{"compound": "HoNaRb2F6", "space_group": "I4/m", "system": "vacancy on the Rb sublattice", "method": "r2SCAN with HSE06 band edges", "remark": "further charges may be stable; 4f levels left out", "ε(0/1−) − Ev [eV]": 2.50, "Ec − ε(0/1−) [eV]": 6.39}
{"compound": "Cu6GeWS8", "space_group": "P63mc", "system": "(10-11) surface, ending in 2 S over Cu, from the bulk band edges", "method": "hybrid DFT (HSE06)", "ionization potential [eV]": 6.6}
{"compound": "NdGa3(BO3)4", "space_group": "R32", "method": "r2SCAN with HSE06 band edges", "Fermi-level limit for hole doping measured upward from the top of the valence band [eV]": 1.38}
{"compound": "(010) WY2O6 surface", "space_group": "P212121", "system": "terminated by half a layer of Y, with 4 O, 3 O, YO, Y, 3 O, W2O, W2O, 3 O, Y, YO, 3 O, 4 O, 4 Y and 4 O beneath, from the bulk band edges", "method": "DFT (r2SCAN)", "ionization potential [eV]": 6.0}
{"compound": "PtN2S2", "space_group": "C2/m", "system": "interstitial H atom, in the growth regime where the defect forms most readily", "method": "r2SCAN+rVV10 with HSE06 band edges", "ΔEf(q = +1) with the Fermi energy at the VBM [eV]": -0.03, "ΔEf(q = 0) with the Fermi energy at the VBM [eV]": 1.51, "ΔEf(q = -1) with the Fermi energy at the VBM [eV]": 3.52}
{"compound": "KEr(SO4)2", "space_group": "P21/c", "system": "(010) surface, ending in O over K, from the bulk band edges", "method": "hybrid DFT (HSE06)", "remark": "4f levels left out", "E_vac − E_CBM [eV]": 0.0}
{"compound": "Ta2N", "space_group": "P-31m", "system": "single rhodium impurity atom", "method": "DFT (r2SCAN)", "remark": "it replaces Ta; with a chemical potential of -0.39 eV for the replaced atom", "solution energy E_sol (elemental solute reference) [eV]": 1.75}
{"compound": "CuAuF5", "space_group": "P-1", "system": "(01-1) surface, ending in F over F and CuAuF", "method": "DFT (r2SCAN)", "depth of empty surface states below the conduction band minimum [eV]": 0.29, "direction-averaged surface stress (tensile positive) [N/m]": 1.2}
{"compound": "Zn2SnGeAs4", "space_group": "I-4", "system": "(001) surface, ending in half a plane of As over ZnGe, from the bulk band edges", "method": "hybrid DFT (HSE06)", "ionization potential [eV]": 5.4}
{"compound": "(11-20) GaCrB2O6 surface", "space_group": "R-3", "system": "O-terminated, with 2 O beneath, from the bulk band edges", "method": "hybrid DFT (HSE06)", "E_vac − E_CBM [eV]": 3.5}
{"compound": "Ta2Ca4O9", "space_group": "P21/c", "system": "antisite Ta on the Ca sublattice, 2d position, fractional coordinates 0.5, 0, 0.5", "method": "r2SCAN with HSE06 band edges", "remark": "further charges may be stable", "zero-phonon line for hole capture in charge state +2 [eV]": 4.69, "dFC (hole capture, initial charge state +2) [eV]": 0.77, "mean phonon energy of the q → q + 1 hole-capture transition with q = +2 [meV]": 81, "lower bound on the Huang–Rhys factor S for hole capture in charge state +2": 9.6, "classical hole capture barrier from the configuration coordinate diagram (initial charge +2) [eV]": 4.97, "emission peak energy for radiative hole capture in charge state +2 [eV]": 3.92}
{"compound": "Ba5Pt2O9", "space_group": "P321", "system": "C on O's site, site 3f at 0.15 0 0.5", "method": "r2SCAN with HSE06 band edges", "number of unpaired electrons per defect of charge +2": 0.00, "number of unpaired electrons per defect of charge +1": 1, "number of unpaired electrons per defect of charge 0": 0.00, "number of unpaired electrons per defect of charge -1": 1, "number of unpaired electrons per defect of charge -2": 0.00}
{"compound": "monoclinic ZrO2", "space_group": "P21/c", "system": "substitutional Al impurity at the Zr site next to a substitutional C impurity at the O site", "method": "hybrid DFT (HSE06)", "remark": "the host may rearrange around Al_Zr–C_O(+5); Al_Zr–C_O(+5) may not be converged", "ε(5+/3+) − Ev [eV]": 2.25, "Ec − ε(5+/3+) [eV]": 2.96}
{"compound": "Sr2MgSb2", "space_group": "Cmc21", "system": "interstitial Sr", "method": "DD-RSH-CAM", "ε(2+/1+) − Ev [eV]": 1.39, "Ec − ε(2+/1+) [eV]": 0.08, "ε(1+/0) − Ev [eV]": 1.46, "Ec − ε(1+/0) [eV]": 0.02}
{"compound": "Ca3WO6", "space_group": "P21/c", "system": "F on O's site, site 4e at 0.26 0.73 0.43, in the growth that favours it most", "method": "r2SCAN with HSE06 band edges", "remark": "further charges may be stable", "formation energy (EF = Eg/2) [eV]": -0.69}
{"compound": "Hg0.629Zn0.371Te", "space_group": "F-43m", "system": "randomly mixed alloy", "method": "r2SCAN+rVV10", "volume per atom [A^3/atom]": 32}
{"compound": "SrP7", "space_group": "P21/c", "system": "(10-1) surface, ending in Sr over P", "method": "DFT (r2SCAN)", "direction-averaged surface stress (tensile positive) [N/m]": 0.5}
{"compound": "CsSb(PO4)2", "space_group": "P-3", "system": "(10-11) surface, ending in half a plane of Cs over O, from the bulk band edges", "method": "hybrid DFT (HSE06)", "ionization potential [eV]": 8.6}
{"compound": "CuPdBa2", "space_group": "R3m", "method": "r2SCAN+rVV10", "layer exfoliation energy [meV/Å²]": 35.6, "energy cost per atom of exfoliating a layer [meV per atom]": 155, "monolayer DOS at EF [per eV per atom]": 0.70, "single-layer work function Φ [eV]": 2.67, "net magnetic moment of the monolayer [μB per formula unit]": 0.73}
{"compound": "KSb", "space_group": "P21/c", "system": "As on Sb's site, site 4e at 0.32 0.6 0.29, in the growth that favours it most", "method": "r2SCAN+rVV10 with HSE06 band edges", "ΔEf(q = +2) with the Fermi energy at the VBM [eV]": 0.90, "ΔEf(q = 0) with the Fermi energy at the VBM [eV]": 0.02, "ΔEf(q = -2) with the Fermi energy at the VBM [eV]": 3.19}
{"compound": "(111) Fe2La2O7 surface", "space_group": "Fd-3m", "system": "terminated by 3 O, with O and La3Fe beneath", "method": "DFT (r2SCAN)", "vacuum work function [eV]": 5.5}
{"compound": "SrVO3", "space_group": "P21/m", "system": "neutral Sr vacancy, Sr-rich", "method": "r2SCAN+U", "ΔEf [eV]": 6.2}
{"compound": "InTi2N", "space_group": "P63/mmc", "system": "neutral vacancy on the N sublattice, in the nitrogen-rich limit", "method": "DFT (r2SCAN)", "ΔEf [eV]": 4.8}
{"compound": "Ba9Ge4O", "space_group": "I4/m", "system": "(001) surface, ending in Ba9Ge4O over Ba9Ge4O", "method": "DFT (r2SCAN)", "O surface-atom displacement along the outward normal, referenced to the slab center [angstrom]": -0.23, "Ge surface-atom displacement along the outward normal, referenced to the slab center [angstrom]": -0.22}